{"compound": "PbCd4Te2Se3", "space_group": "Cm", "method": "WC", "remark": "doubtful: it includes the strain energy of another functional's geometry", "energy of formation [eV/atom]": -0.4}
{"compound": "orthorhombic KIn2", "space_group": "No. 74", "method": "r2SCAN", "density of states within about 0.2 eV of the Fermi level [states/eV per atom]": 0.572}
{"compound": "tetragonal NbCdGa2", "space_group": "No. 123", "method": "MS2", "remark": "doubtful: it includes the strain energy of another functional's geometry", "energy of formation [eV/atom]": -0.1}
{"compound": "rhombohedral TiMo2Si2C5", "space_group": "No. 160", "system": "+2% biaxial strain in the (0001) plane, other dimensions held", "method": "PBEsol", "remark": "without LO-TO splitting", "top optical phonon [cm-1]": 738}
{"compound": "tetragonal Fr3LaF6", "space_group": "No. 87", "method": "r2SCAN", "density [g/cm³]": 5.756, "mean distance to the nearest neighbour [Å]": 2.549, "lattice constant a [Å]": 7.107, "lattice constant c [Å]": 10.53, "mean distance from the La site to its 6 nearest neighbours [Å]": 2.328}
{"compound": "BaCu2Si2N", "space_group": "I4/mmm", "method": "HSE06", "bulk modulus [GPa]": 92}
{"compound": "orthorhombic In2BAl2Sb5", "space_group": "No. 44", "method": "r2SCAN", "volume [Å³/atom]": 29}
{"compound": "hexagonal Ag5Se", "space_group": "No. 189", "method": "WC", "density of states within about 0.2 eV of the Fermi level [states/eV per atom]": 0.167}
{"compound": "tetragonal Cs2K2Mg4SbAs3", "space_group": "No. 107", "system": "+1.5% biaxial strain in the (001) plane", "method": "mBEEF", "energy relative to the unstrained cell [meV/atom]": 2.255, "mean in-plane stress, positive in tension [GPa]": 0.785}
{"compound": "cubic TaCu2Al", "space_group": "No. 225", "method": "r2SCAN", "density [g/cm³]": 10.03, "mean distance to the nearest neighbour [Å]": 2.621, "lattice constant a [Å]": 6.054, "mean distance from the Ta site to its 8 nearest neighbours [Å]": 2.621}
{"compound": "Pb4S2SeTe", "space_group": "I-4m2", "method": "r2SCAN+SOC", "energy of formation [eV/atom]": -0.5}
{"compound": "YLuPAsO8", "space_group": "I-4m2", "method": "r2SCAN", "static permittivity": 9}
{"compound": "CuPtCd4", "space_group": "P4/mmm", "method": "LDA", "density of states within about 0.4 eV of the Fermi level [states/eV per atom]": 0.380}
{"compound": "monoclinic Li2Sc2Se3Te", "space_group": "No. 5", "method": "r2SCAN", "volume [Å³/atom]": 28}
{"compound": "FeCu4S4", "space_group": "I-42m", "method": "PBEsol", "remark": "without LO-TO splitting", "top optical phonon [cm-1]": 376}
{"compound": "monoclinic SrTiNb2O8", "space_group": "No. 12", "method": "PBEsol", "mean electron mass [m_e]": 1.30}
{"compound": "monoclinic ScYSe3", "space_group": "No. 11", "method": "r2SCAN", "volume [Å³/atom]": 27}
{"compound": "SrAs2S4", "space_group": "P1", "method": "PBEsol", "energy of formation [eV/atom]": -0.7}
{"compound": "tetragonal ordered Ba0.25Sr0.75S", "space_group": "No. 123", "method": "HSE06", "computed smallest direct gap [eV]": 3.201}
{"compound": "monoclinic La4Te3SeS2", "space_group": "No. 6", "method": "HSE06+D3(BJ)", "bulk modulus [GPa]": 34}
{"compound": "15R-ZnS", "system": "-4.5% uniaxial strain along [1-100]", "method": "HSE06", "computed smallest direct gap [eV]": 3.296, "expt.": "unstrained ZnS (zinc blende, F-43m): band gap = 3.68 eV (direct, bulk)"}
{"compound": "Ca6HfSe5S3", "space_group": "Fmm2", "method": "r2SCAN+D3(BJ)", "hole mass (harmonic mean over directions) [m_e]": 0.552, "highest zone-centre vibration of the computed cell [cm⁻¹]": 288.3}
{"compound": "hexagonal Pt5In", "space_group": "No. 189", "system": "+0.8% biaxial strain in the (0001) plane", "method": "HSE06", "density of states within about 0.2 eV of the Fermi level [states/eV per atom]": 0.809, "energy relative to the unstrained cell [meV/atom]": 2.111, "mean in-plane stress, positive in tension [GPa]": 1.401}
{"compound": "Sr2ZnNBi", "space_group": "P21/m", "method": "r2SCAN", "hole mass (harmonic mean over directions) [m_e]": 0.115}
{"compound": "orthorhombic TiNbSi2", "space_group": "No. 71", "method": "HSE06", "density of states within about 0.2 eV of the Fermi level [states/eV per atom]": 0.337, "mean Fermi velocity [10⁵ m/s]": 6.917}
{"compound": "orthorhombic Zr3PdPt2Zn3In3", "space_group": "No. 44", "method": "PET-OMAD-S (machine-learned potential)", "volume [Å³/atom]": 18}
{"compound": "orthorhombic ordered Hf0.5Ti1.5N", "space_group": "No. 38", "method": "PBEsol", "remark": "without LO-TO splitting", "top optical phonon [cm-1]": 631}
{"compound": "monoclinic Ca2Bi2O7", "space_group": "No. 12", "method": "r2SCAN+D3(BJ)", "volume [Å³/atom]": 17}
{"compound": "monoclinic Ba3SrZn2As2Sb2", "space_group": "No. 6", "method": "PBEsol", "volume [Å³/atom]": 33}
{"compound": "HgTe", "space_group": "P3221", "system": "+1% biaxial strain in the (11-20) plane", "method": "PET-OMAD-S (machine-learned potential)", "lowest optical phonon at the zone centre (negative if imaginary) [cm⁻¹]": 15.35}
{"compound": "tetragonal CuMg2AlS4", "space_group": "No. 121", "method": "PBEsol", "energy of formation [eV/atom]": -1.1}
{"compound": "orthorhombic WCo2B4", "space_group": "No. 71", "method": "PET-OMat-S (machine-learned potential)", "bulk modulus [GPa]": 314}